First-principles data

Within DFT-PBEsol, the Fe5Co4Ni (110) surface (P4/mmm, no. 123) (4.0 Å film) is found to have a surface energy of 2.5 J/m2. the Mn2AlAs (100) surface (P21, no. 4) (9.4 Å film) was studied in DFT-PBE, where its surface energy equals 1.3 J/m2. the Pd2InAs (100) surface (Pmn21, no. 31) (7.1 Å film) was studied in DFT-PBEsol (remark: doubtful: it includes the strain energy of another functional's geometry), where its surface energy equals 1.3 J/m2. Within DFT (LDA), the (010) surface of Ni2GeSi (Pmn21) (15.7 Å film) (remark: doubtful: it includes the strain energy of another functional's geometry) is found to have a surface energy of 2.2 J/m2.